Within DFT-r2SCAN, Sc3NiRu2 (space group P4/mmm) is found to have a B<sub>0</sub> of 139 GPa.

Sr6IrCu (space group C2/m) was studied in r2SCAN+rVV10, where its B<sub>0</sub> equals 17 GPa.